DFT results

With DD-PBE0 on HSE06 geometries, we obtain for a nearest-neighbor Sr_Hf–Ta_Hf pair in hafnia (HfO₂) (Pca2₁) (charge 0, spin 1/2, about C1 symmetry, nucleus: Hf with 7 O at 2.01 to 2.31 Å, 2.08 Å from the atom with the most spin) (remark: this charge is never the stable one; the electron may be partly the host's own) a Voronoi spin population of the atom of -0.011 electrons.
Calculations on a nearest-neighbor B_C–P_Si pair in 3C-silicon carbide (3C polytype, charge +1, spin 1/2, about Cs symmetry, nucleus: P with 3 C at 1.83 Å and 1 B at 1.86 Å, part of the defect, 1.86 Å from the atom with the most spin) with DD-PBE0 on HSE06 geometries (remark: probably depends on the cell's size) yield a Voronoi spin population of the atom of 0.005 electrons.